DFT results

SevenNet-l3i5 (machine-learned potential) predicts that ScNi2Ge2 (100) in I4/mmm (7.7 Å thin film) has a surface energy of 1.10 J/m².
r²SCAN gives the neutral point defect V_Bi (site 1 of 3) in Bi5S7 in C2/m (36-site supercell, μ_Bi at the Bi-rich limit) a formation energy of -1.25 eV.
HSE gives NbW3Mo6 (100) in P2_1/m (14.9 Å thin film) (remark: doubtful: it includes the strain energy of another functional's geometry) a surface energy of 3.54 J/m².
SCAN+rVV10 predicts that the point defect Ti_Nb (site 2 of 2) in NbRh in Pmma (site fraction 1/12) (remark: doubtful: the cells may differ in a second way, such as a distortion that only some of them made, so their differences needn't come from the stated change) has a density of states within about 0.4 eV of the Fermi level of 0.651 states/eV per atom.